First-principles data

Crystal & System & Theory & Remark & Result \\
\hline
CHCHCCHO* → CHCHCCO* + H* on Ru(10$\bar{1}$5) & - & harmonic transition-state theory on RPBE//rev-vdW-DF2 & - & log10 of the rate constant of the forward reaction in s⁻¹ at 200 °C 5.4; log10 of the rate constant of the forward reaction in s⁻¹ at 300 °C 6.8; log10 of the rate constant of the forward reaction in s⁻¹ at 400 °C 7.8; log10 of the reverse rate constant in s⁻¹ at 300 °C, per site at unit coverages 4.5 \\
the reaction CH3CCH* → CH3CC* + H* on Al/Co-terminated CoAl(110) & - & harmonic transition-state theory on r2SCAN+rVV10//rev-vdW-DF2 & the same calculation in rev-vdW-DF2 missed its lab check on barriers; the slab's lower magnetic state isn't used & log10 of the rate constant of the forward reaction in s⁻¹ at 200 °C 3.9; log10 of the rate constant of the forward reaction in s⁻¹ at 300 °C 5.7; log10 of the rate constant of the forward reaction in s⁻¹ at 400 °C 7.0; log10 of the reverse rate constant in s⁻¹ at 300 °C, per site at unit coverages 5.0; common logarithm of the reaction probability per molecule striking the surface from the gas at 300 °C 0.0 \\
process Mo(NH$_2$)F$_5$(a) → Mo(HF)(NH)F$_4$(a) on a β-Mo$_2$N(001) slab terminated by Mo/N & - & harmonic transition-state theory on optB88-vdW//rev-vdW-DF2 & the same calculation in rev-vdW-DF2 missed its lab check on barriers; only an estimate, as no saddle converged; further bonds break past the saddle & log10 of the rate constant of the forward reaction in s⁻¹ at 200 °C 1.4; log10 of the rate constant of the forward reaction in s⁻¹ at 300 °C 3.6; log10 of the rate constant of the forward reaction in s⁻¹ at 400 °C 5.2 \\
Si-terminated CoSi$_2$(111): SiI$_2$OC(CH$_3$)(CHC(CH$_3$)(O))* -> SiIOC(CH$_3$)(CHC(CH$_3$)(O))* + I* & - & harmonic transition-state theory on r2SCAN+rVV10//rev-vdW-DF2 & the same calculation in rev-vdW-DF2 missed its lab check on barriers & log10 of the rate constant of the forward reaction in s⁻¹ at 200 °C 12.2; log10 of the rate constant of the forward reaction in s⁻¹ at 300 °C 12.2; log10 of the rate constant of the forward reaction in s⁻¹ at 400 °C 12.2; log10 of the reverse rate constant in s⁻¹ at 300 °C, per site at unit coverages 9.1 \\
CH$_2$CH$_2$OH* → CH$_2$CHOH* + H* on Rh(111) & - & harmonic transition-state theory on optB88-vdW//rev-vdW-DF2 & the same calculation in rev-vdW-DF2 missed its lab check on barriers & log10 of the rate constant of the forward reaction in s⁻¹ at 200 °C 7.4; log10 of the rate constant of the forward reaction in s⁻¹ at 300 °C 8.4; log10 of the rate constant of the forward reaction in s⁻¹ at 400 °C 9.1; log10 of the reverse rate constant in s⁻¹ at 300 °C, per site at unit coverages 5.7 \\
the reaction CHNH* → HCN* + H* on Ir(111) & - & harmonic transition-state theory on r2SCAN+rVV10//rev-vdW-DF2 & the same calculation in rev-vdW-DF2 missed its lab check on barriers & log10 of the rate constant of the forward reaction in s⁻¹ at 200 °C 0.2; log10 of the rate constant of the forward reaction in s⁻¹ at 300 °C 2.5; log10 of the rate constant of the forward reaction in s⁻¹ at 400 °C 4.1; log10 of the reverse rate constant in s⁻¹ at 300 °C, per site at unit coverages 4.6 \\
SiH$_3$N(CH$_3$)$_2$* fragmentation step giving N(CH$_3$)$_2$* + SiH$_3$* on an Mo(321) slab & - & harmonic transition-state theory on rev-vdW-DF2 & this method missed its lab check on barriers; it probably has a faster way to split & log10 of the rate constant of the forward reaction in s⁻¹ at 200 °C 11.4; log10 of the rate constant of the forward reaction in s⁻¹ at 300 °C 11.7; log10 of the rate constant of the forward reaction in s⁻¹ at 400 °C 11.9; log10 of the reverse rate constant in s⁻¹ at 300 °C, per site at unit coverages 1.4; common logarithm of the reaction probability per molecule striking the surface from the gas at 300 °C 0.0 \\
the reaction H2O* → OH* + H* on Ni/Si-terminated NiSi(010) (axes b < a < c) & - & harmonic transition-state theory on RPBE//rev-vdW-DF2 & - & log10 of the rate constant of the forward reaction in s⁻¹ at 200 °C 12.0; log10 of the rate constant of the forward reaction in s⁻¹ at 300 °C 12.1; log10 of the rate constant of the forward reaction in s⁻¹ at 400 °C 12.3; log10 of the reverse rate constant in s⁻¹ at 300 °C, per site at unit coverages 2.4; common logarithm of the reaction probability per molecule striking the surface from the gas at 300 °C -2.7 \\
reaction Ru(OH)* → Ru* + OH* on Al-terminated RuAl(100) & - & harmonic transition-state theory on optB88-vdW//rev-vdW-DF2 & the same calculation in rev-vdW-DF2 missed its lab check on barriers & log10 of the rate constant of the forward reaction in s⁻¹ at 200 °C 9.9; log10 of the rate constant of the forward reaction in s⁻¹ at 300 °C 10.2; log10 of the rate constant of the forward reaction in s⁻¹ at 400 °C 10.4; log10 of the reverse rate constant in s⁻¹ at 300 °C, per site at unit coverages 7.0 \\
the reaction NH* + O* → OH* + N* on Al-terminated γ-TiAl(110) & - & harmonic transition-state theory on optB88-vdW//rev-vdW-DF2 & the same calculation in rev-vdW-DF2 missed its lab check on barriers & log10 k$_{fwd}$ (s⁻¹ per site, unit coverages) at 200 °C 0.7; log10 k$_{fwd}$ (s⁻¹ per site, unit coverages) at 300 °C 2.8; log10 k$_{fwd}$ (s⁻¹ per site, unit coverages) at 400 °C 4.3; log10 of the reverse rate constant in s⁻¹ at 300 °C, per site at unit coverages 8.4 \\
CH$_3$CCH* → CH$_3$CC* + H* on Ni(111) & - & harmonic transition-state theory on rev-vdW-DF2 & this method missed its lab check on barriers & log10 of the rate constant of the forward reaction in s⁻¹ at 200 °C 3.6; log10 of the rate constant of the forward reaction in s⁻¹ at 300 °C 5.4; log10 of the rate constant of the forward reaction in s⁻¹ at 400 °C 6.7; log10 of the reverse rate constant in s⁻¹ at 300 °C, per site at unit coverages 6.8; common logarithm of the reaction probability per molecule striking the surface from the gas at 300 °C 0.0 \\
reaction Al(dmap)I2* → AlI2* + dmap* on Al/Ni-terminated NiAl(110) & dmap: 1-dimethylamino-2-propoxide & harmonic transition-state theory on optB88-vdW//rev-vdW-DF2 & the same calculation in rev-vdW-DF2 missed its lab check on barriers; a bond is so stretched that an adsorbate may be little more than its pieces; the barrier may be far too high, as the path may not begin at the reactant's lowest pose; DFT didn't follow the whole path & log10 of the rate constant of the forward reaction in s⁻¹ at 200 °C 3.6; log10 of the rate constant of the forward reaction in s⁻¹ at 300 °C 5.4; log10 of the rate constant of the forward reaction in s⁻¹ at 400 °C 6.6 \\
SiH$_3$SiHSiH$_3$* → SiH$_3$SiH* + SiH$_3$* reaction on silicon-terminated MnP-type RhSi(011) (axes b < a < c) & - & harmonic transition-state theory on r2SCAN+rVV10//rev-vdW-DF2 & the same calculation in rev-vdW-DF2 missed its lab check on barriers; an adsorbate has partly split & log10 of the rate constant of the forward reaction in s⁻¹ at 200 °C 7.6; log10 of the rate constant of the forward reaction in s⁻¹ at 300 °C 8.7; log10 of the rate constant of the forward reaction in s⁻¹ at 400 °C 9.4 \\
the reaction AlH2(acac)* → AlH2* + acac* on Al/Rh-terminated RhAl(110) & acac: acetylacetonate & harmonic transition-state theory on optB88-vdW//rev-vdW-DF2 & the same calculation in rev-vdW-DF2 missed its lab check on barriers; the barrier may be too low, as DFT didn't follow the whole path & log10 of the rate constant of the forward reaction in s⁻¹ at 200 °C -23.7; log10 of the rate constant of the forward reaction in s⁻¹ at 300 °C -17.2; log10 of the rate constant of the forward reaction in s⁻¹ at 400 °C -12.6; log10 of the reverse rate constant in s⁻¹ at 300 °C, per site at unit coverages -3.2; common logarithm of the reaction probability per molecule striking the surface from the gas at 300 °C -8.5 \\
the reaction AlH2(CH3)* → AlH(CH3)* + H* on Al-terminated θ-CuAl2(001) & - & harmonic transition-state theory on optB88-vdW//rev-vdW-DF2 & the same calculation in rev-vdW-DF2 missed its lab check on barriers & log10 of the rate constant of the forward reaction in s⁻¹ at 200 °C 9.8; log10 of the rate constant of the forward reaction in s⁻¹ at 300 °C 10.4; log10 of the rate constant of the forward reaction in s⁻¹ at 400 °C 10.8; log10 of the reverse rate constant in s⁻¹ at 300 °C, per site at unit coverages 11.1; common logarithm of the reaction probability per molecule striking the surface from the gas at 300 °C 0.0 \\
the reaction AlH(N(CH3)2)* → AlH* + N(CH3)2* on Al-terminated Al3Ta(110) & - & harmonic transition-state theory on r2SCAN+rVV10//rev-vdW-DF2 & the same calculation in rev-vdW-DF2 missed its lab check on barriers & log10 of the rate constant of the forward reaction in s⁻¹ at 200 °C 1.8; log10 of the rate constant of the forward reaction in s⁻¹ at 300 °C 3.7; log10 of the rate constant of the forward reaction in s⁻¹ at 400 °C 5.1; log10 of the reverse rate constant in s⁻¹ at 300 °C, per site at unit coverages 9.6 \\